Formula & Space group & Functional & ΔEf [eV atom⁻¹] \\
\hline
Ir1 Lu2 Ni3 & R3̄m & HSE06 & -0.56 \\
Ge3SeS5 & R3 & SCAN+rVV10 & -0.28 \\